{"compound": "non-crystalline In-Zn oxide of metal composition In:Zn = 5:1", "system": "H atom (neighbours In at 1.87 Å (which has 4 O), In at 2.11 Å (5 O), In at 2.19 Å (5 O); nearest O at 2.54 and 2.57 Å) at an O vacancy holding two H (charge +1; as two H on metals; the missing O was bonded to 3 In; nearest metals In at 2.1 Å, In at 2.1 Å, In at 2.2 Å, Zn at 3.3 Å and Zn at 3.4 Å)", "method": "HSE06 on r2SCAN geometries", "remark": "a learned potential made the glass; the structure isn't a minimum in HSE06; this form is never the stable one in HSE06", "¹H isotropic hyperfine coupling constant [MHz]": 8.2, "¹H hyperfine coupling tensor principal component (smallest in magnitude) [MHz]": 5.7, "¹H hyperfine coupling tensor principal component (intermediate in magnitude) [MHz]": 6.7, "largest-magnitude principal value of the ¹H hyperfine tensor [MHz]": 12.2}
{"compound": "gaseous InMeF(dmp)⁻", "system": "doublet, rearranged, anion of: (3-dimethylaminopropyl)fluoro(methyl)indium", "method": "ωB97X-D3(BJ)", "remark": "the ion is at best metastable", "zero point energy (ZPE) [eV]": 5.538}
{"compound": "HfO2 on (001) silicon", "system": "Hf atom (bonded to 5 O at 1.98 to 2.08 Å; 2.7 Å into the amorphous HfO2 from the interface) in a stack", "method": "r2SCAN ΔSCF on HSE06 geometries", "remark": "atoms' shifts narrowly missed their lab check; one small model of the interface; the frozen core made Hf's shifts 21% too large in test molecules", "Hf 4f XPS peak shift towards higher binding energy from the average position inside the amorphous HfO2 [eV]": -0.56}
{"compound": "α-cristobalite SiO2(101) surface with 2.4 OSi(CH3)3 and 2.4 OH groups per nm²", "system": "C atom (in a molecule with no bond to the surface; bonded to 3 H and C; 3.3 Å above the adsorbate-free surface's top heavy atom) of intact adsorbed acetylacetone (enol), θ = 0.61 nm⁻²", "method": "r2SCAN on r2SCAN+rVV10 geometries", "remark": "one of several forms of this termination; at best metastable, as a reacted form is lower", "Q_Bader of C (ground state) [e]": 0.02, "final-state partial charge on C from Bader analysis, including the charge of the core hole [e]": -1.13, "ΔN_Bader of the adsorbate (core-hole state minus ground state, overestimates charge transfer)": 0.05}
{"compound": "Ag", "space_group": "Fm-3m", "system": "free-standing 2.37 nm thick (111) film, 10 atomic layers", "method": "PBEsol on rescaled r2SCAN geometries", "remark": "not checked against measurements", "formation energy per atom relative to the parent bulk crystal at 0 K [eV/atom]": 0.088, "energy relative to bulk, normalised to the nominal surface area (T = 0 K) [J/m2]": 1.00}
{"compound": "h-BN", "space_group": "P63/mmc, No. 194", "system": "Re at the B position, under the most favourable growth conditions for the dopant, Δμ_Re = 0 eV and Δμ_B = -1.77 eV relative to the elemental phases", "method": "r2SCAN+rVV10 with HSE06 band edges", "remark": "not converged with the cell's size; not checked against measurements", "charge-state +1 formation energy (EF at the VB maximum) [eV]": 4.24, "charge-state 0 formation energy (EF at the VB maximum) [eV]": 6.52, "charge-state -1 formation energy (EF at the VB maximum) [eV]": 10.50, "charge-state -2 formation energy (EF at the VB maximum) [eV]": 15.61, "defect formation energy E^f for a mid-gap Fermi level [eV]": 6.52}
{"compound": "orthorhombic HfO2 (space group Pbca, antipolar)", "system": "lattice-matched to the polar phase's (001) plane under +2% biaxial strain, in its own preferred orientation by energy", "method": "r2SCAN+rVV10", "remark": "not checked against measurements", "relative energy (polar Pca2_1 film = 0) [meV per formula unit]": -27.0}
{"compound": "(111) face of silicon whose topmost atoms each carry a single hydrogen atom", "system": "surface Si atom (bonded to 3 Si, and to C of the adsorbate; 0.1 Å above the adsorbate-free surface's top heavy atom) beside reacted C2H4 (turned into C2H5 (with H from the slab, on Si)), θ = 0.87 nm⁻²", "method": "PBEsol ΔSCF on r2SCAN+rVV10 geometries", "remark": "other products may be lower", "Si 2p3/2 binding energy (referenced to the vacuum level of the adsorbate-free surface, calibrated to one measured line) [eV]": 104.22, "Si 2p3/2 BE shift from the substrate signal [eV]": 0.09}
{"compound": "interstitial C at the coincidence interface of CoAl(110) with Si-terminated 3C-SiC(111)", "system": "one solute atom per 0.90 nm², matched at 8:11 surface cells, rotated by 12.4°, SiC strained by 3.1% and -3.3%", "method": "DFT-PBEsol", "remark": "the same calculation in r2SCAN missed its lab check; an idealized interface, with no sites tried inside the SiC; the host has moments that may be an artifact; the interface was relaxed in a higher electronic state; includes a transfer of charge that parted faces wouldn't have", "free-surface minus interface segregation energy per solute atom (Rice-Wang, negative = embrittling), with the solute on the SiC fracture surface [eV]": -0.66}
{"compound": "TaSi2", "space_group": "P6222", "system": "dissolved Ni, rich limits set by the pure elements or spontaneous vacancies, ignoring other compounds", "method": "DFT-r2SCAN", "remark": "not checked against measurements", "Ta-rich equilibrium activation enthalpy of interstitial diffusion, with its most stable site as the zero of energy [eV]": 3.69, "Si-rich equilibrium activation enthalpy of interstitial diffusion, with its most stable site as the zero of energy [eV]": 3.00}
{"compound": "NMe3 adsorbed on bare NiAl(110)", "system": "coverage 1.08 per nm², intact", "method": "r2SCAN+rVV10", "Q_Bader(adsorbate), net [e]": -0.09, "adsorption-induced work function change [eV]": -1.32}
{"compound": "wurtzite GaN containing 50 at.% indium relative to total cations", "system": "zero stress, one Ga24In24N48 special quasirandom structure (SQS), single-domain", "method": "DFT-PBEsol", "remark": "the same calculation in r2SCAN+rVV10 missed its lab check; the gap is narrow, which makes responses unsure", "piezoelectric coefficient d33 [pm/V]": 5.3, "piezoelectric coefficient d31 [pm/V]": -2.6, "piezoelectric coefficient d15 [pm/V]": -5.4, "d33,f (clamped film, along c) [pm/V]": 3.55}
{"compound": "Lu-Pd-Ga compound Lu4PdGa12", "space_group": "Im-3m, No. 229", "system": "r2SCAN-optimized geometry", "method": "LAK + Boltzmann transport with a constant mean free path", "remark": "the same calculation in r2SCAN missed its lab check", "apparent carrier density 1/(e·abs(⟨RH⟩)) at 295 K [×10²² cm⁻³]": 2.46, "μH/λ at 295 K (mean free path λ in nm) [cm²/(V s)]": 0.829}
{"compound": "surface dissociation step CH2CHCH2* + * → CH2CHCH* + H* on Co/Si-terminated CoSi(100)", "method": "r2SCAN+rVV10//rev-vdW-DF2", "remark": "not checked against measurements; the slab's lower magnetic state isn't used", "reaction energy with each species adsorbed separately [eV]": 0.47}
{"compound": "non-crystalline In-Ga oxide of metal composition In:Ga = 1:1", "system": "In atom (bonded to 5 O; 3.44 Å from the defect) at an O vacancy holding one H (charge +1; as H on metal; the missing O was bonded to 3 In; nearest metals In at 2.0 Å, In at 2.2 Å, In at 2.5 Å, Ga at 3.4 Å and In at 3.4 Å)", "method": "LAK on r2SCAN geometries", "remark": "such values missed their lab check, which had only other elements; a learned potential made the glass", "¹¹⁵In NQCC (C_Q) [MHz]": 372}
{"compound": "wurtzite Al0.67Sc0.33N containing 8.33 at.% boron relative to total cations", "system": "0 GPa, Al28Sc16B4N48 quasirandom supercell, single configuration", "method": "DFT-PBEsol", "remark": "the same calculation in r2SCAN+rVV10 missed its lab check", "thickness-mode electromechanical coupling coefficient kt² [%]": 16.5}
{"compound": "NbSi2", "space_group": "P6222", "system": "slip by 1/3[11-20] on (0001), between atomic planes 2.19 Å apart", "method": "RPBE on r2SCAN geometries", "remark": "not checked against measurements", "γus (normal relaxation only) [mJ/m²]": 1949}
{"compound": "the reaction Si(CH3)2(N(C(CH3)(NCH3))(CH3))* → Me-amd* + Si(CH3)2* on Cu(111)", "system": "Me-amd: N,N'-dimethylacetamidinate", "method": "rev-vdW-DF2", "remark": "not checked against measurements", "reaction energy with each species adsorbed separately [eV]": 0.56}
{"compound": "the gas-phase dissociative ionization e⁻ + RuBr2(CO)2 → RuBr2(CO) + CO⁺ + 2 e⁻", "method": "CCSD(T)//ωB97X-D3(BJ)", "remark": "not checked against measurements", "thermodynamic threshold (T = 0 K) [eV]": 15.69}
{"compound": "ligand-exchange equilibrium [Si(OH)4] + H4SiO4 ⇌ [Si(H3SiO4)(OH)3] + H2O in water", "system": "ligand, in any protonation state: silicate", "method": "ωB97M-V/SMD//B3LYP-D4 with 12 explicit outer waters plus a DLPNO-CCSD(T) correction found without them", "remark": "not checked against measurements, and ωB97M-V/SMD's mean absolute error on binding constants is 1.8 log units; a structure keeps a stray imaginary mode", "log Keq at 25 °C": 1.4}
{"compound": "technetium–lutetium neutral-atom pair in isolation", "system": "lowest-lying state found, central collision (b = 0), energy in the centre-of-mass frame", "method": "scalar-relativistic CCSD(T)", "remark": "not checked against measurements", "apsis of the collision at 10 eV [Å]": 1.551, "apsis of the collision at 30 eV [Å]": 1.369, "apsis of the collision at 100 eV [Å]": 1.139, "apsis of the collision at 300 eV [Å]": 0.926, "apsis of the collision at 1000 eV [Å]": 0.701, "apsis of the collision at 3000 eV [Å]": 0.520}
{"compound": "amorphous In-Ga-Zn oxide (In:Ga:Zn = 2:2:1)", "system": "Zn atom (bonded to 4 O; 3.57 Å from the defect) at interstitial H (charge -1; as a hydroxyl; nearest metals Zn at 2.5 Å, In at 2.7 Å, In at 2.8 Å, Ga at 2.9 Å and Zn at 2.9 Å)", "method": "DFT-r2SCAN", "remark": "such values missed their lab check; a learned potential made the glass; it may ionize in a larger cell; metals trap two of the electrons, and in HSE06 such forms are almost never as stable as charge +1; includes a lasting rearrangement of the glass", "⁶⁷Zn quadrupole coupling constant (C_Q) [MHz]": -11.7, "EFG asymmetry parameter η": 0.81}
{"compound": "gaseous BHCl2⁺", "system": "doublet, cation of: dichloroborane", "method": "ωB97X-D3(BJ)", "zero point energy (ZPE) [eV]": 0.274}
{"compound": "HfSi(210) surface reaction HfI2* → HfI* + I* (Si-terminated slab, cell edges b < c < a)", "method": "harmonic transition-state theory on RPBE//rev-vdW-DF2", "log10 kf(200 °C) in s⁻¹": 2.2, "log10 kf(300 °C) in s⁻¹": 4.0, "log10 kf(400 °C) in s⁻¹": 5.2, "log10 of the site-normalized backward rate constant in s⁻¹ at unit coverages, 300 °C": 12.2}
{"compound": "the reaction cyclo[CH(CH2CH3)CH2CH2CH2CH2CH2]* → cyclo[C(CH2CH3)CH2CH2CH2CH2CH2]* + H* on Mo(110)", "method": "optB88-vdW//rev-vdW-DF2", "remark": "the same calculation in rev-vdW-DF2 missed its lab check", "reaction barrier measured from the adsorbed reactant [eV]": 1.09, "energy of the activated complex relative to the reactant in the gas phase [eV]": 0.16}
{"compound": "beryllium–aluminum neutral-atom pair in isolation", "system": "lowest-lying state found, central collision (b = 0), energy in the centre-of-mass frame", "method": "scalar-relativistic LDA", "remark": "not checked against measurements", "apsis of the collision at 1000 eV [Å]": 0.2294, "apsis of the collision at 3000 eV [Å]": 0.1222}
{"compound": "Si-substituted InGaZnO4 (R3m, 11.1% of the Zn sublattice, 1.4×10²¹ cm⁻³)", "system": "crystalline, separate Ga and Zn layers, periodic dopants (q = 0), undoped r2SCAN cell, w/o SOC", "method": "DFT-r2SCAN", "remark": "the same calculation in HSE06 missed its lab check", "rigid-band blue shift of the absorption edge of the undoped host at the same electron density [eV]": 1.882, "Drude effective mass of the dopant-free host with as many conduction electrons, modelled with rigid bands [m0]": 0.639, "unscreened ħω_p (undoped host, rigid bands, same electron concentration) [eV]": 2.42}
{"compound": "BiOCl (monolayer, free-standing), defect: V_O", "method": "DFT-HSE06", "remark": "such values missed their lab check", "charge-state transition level (0/2+) referenced to the VBM [eV]": 2.46, "charge-state transition level (0/2+) under the CBM [eV]": 1.31, "vacuum-referenced (+2/0) charge transition level [eV]": -5.72, "charge-state transition level (2−/0) referenced to the VBM [eV]": 3.55, "charge-state transition level (2−/0) under the CBM [eV]": 0.22, "vacuum-referenced (0/-2) charge transition level [eV]": -4.63}
{"compound": "gas-phase dissociative ionization e⁻ + BCl2(OMe) → BCl(OMe) + Cl⁺ + 2 e⁻", "method": "r2SCAN-D4//ωB97X-D3(BJ)", "remark": "not checked against measurements", "thermodynamic threshold (T = 0 K) [eV]": 18.05}
{"compound": "gaseous FeH2(CO)2⁻", "system": "doublet, anion of: dicarbonyldihydridoiron", "method": "ωB97X-D3(BJ)", "Fe Hirshfeld charge [e]": -0.14, "Hirshfeld partial charge on each hydrogen atom [e]": -0.17, "q_Hirshfeld per CO ligand [e]": -0.26, "Fe Hirshfeld spin population": 1.42, "spin population (Hirshfeld) of each hydrogen atom": -0.02, "Hirshfeld α − β electron population per carbonyl ligand": -0.19}
{"compound": "InGaZnO4 (amorphous, quench rate = 3 K/ps)", "system": "O atom (bonded to 1 In, 1 Ga and 1 Zn at 1.87 to 2.06 Å), sample 3, generated by quenching, no defect introduced", "method": "HSE06 on r2SCAN geometries", "remark": "such values missed their lab check; a learned potential made the glass", "¹⁷O QCC (C_Q) [MHz]": 4.58}
{"compound": "non-crystalline In-Zn oxide of metal composition In:Zn = 1:2", "system": "Zn atom (bonded to 4 O at 1.91 to 2.08 Å) (the higher in coupling of 2 such), sample 2, generated by quenching, no defect introduced", "method": "DFT-r2SCAN", "remark": "such values missed their lab check; a learned potential made the glass", "⁶⁷Zn quadrupole coupling constant (C_Q) [MHz]": 22.4, "EFG asymmetry parameter η": 0.49}